Computed values

- TaMgN₂ (P4/mmm, No. 123): r²SCAN (remark: metallic, and in good metals electrons carry most of the heat) Wiedemann–Franz estimate of the electron thermal conductivity in PBEsol at 300 K 59 W/m-K, Pugh's ductility index (B/G) 1.38, longitudinal wave speed c_L 7.55 km/s, v_t 4.59 km/s, mean acoustic wave velocity 5.07 km/s, Debye temperature θ_D 697 K, glass limit of κ_lat 2.0 W/m-K
- Ag₂PSe₅ (P1, No. 1): r2SCAN+rVV10 mean atomic volume 25 Å3/atom
- As₂S₅ (C2/c, No. 15): r2SCAN+rVV10 pressure coefficient of the band gap dE_g/dP -137 meV/GPa, computed volumetric deformation potential of the energy gap 1.77 eV, computed direct-gap volume deformation potential a_V 0.52 eV, bulk modulus 12.9 GPa
- C₁₈H₂₀N₄O₈ (P1̄, No. 2): HSE computed bandgap energy 3.2 eV